Simulation summary

r2SCAN predicts that InGaAl4As6 (P2) has a lattice constant a of 5.751 Å, a lattice constant b of 5.751 Å and a lattice constant c of 9.063 Å.

PBE predicts that C substituting for N (next to 4 Nb and 2 Ti) in TiNbN2 (Pmm2) (6.25% C) has a lattice constant a of 2.792 Å, a lattice constant b of 2.938 Å, a lattice constant c of 5.091 Å, a mean distance from the doped site to its 6 nearest neighbours of 2.209 Å and a change in volume per atom of 0.463 %.